Calculated properties

compound; case; functional; remark; harmonic wave number of the lowest-energy mode in the band [cm-1]; harmonic wavenumber of the highest mode in the band [cm-1]; harmonic vibrational wavenumber for light polarised along the surface normal [cm-1]; harmonic IR band position for light polarized parallel to the surface [cm-1]
α-cristobalite SiO2(101) surface with 4.9 single silanol groups per nm²; "band of the O-H stretch of weakly hydrogen-bonded OH bonded to Si (the higher in wavenumber of 2 such; 3 modes per cell) at the reacting site after the step O-SiMe3* + [AlMe2(OiPr)]2 → O-Al2Me3(OiPr)2* + SiMe4 (earlier: SiMe3(NMe2) binds at O-H and loses NMe2 as HNMe2), 1.6 nm² supercell"; r²SCAN+rVV10; "such values missed their lab check in r2SCAN+rVV10; the product may have lower forms"; 3747; 3760; 3747; 3752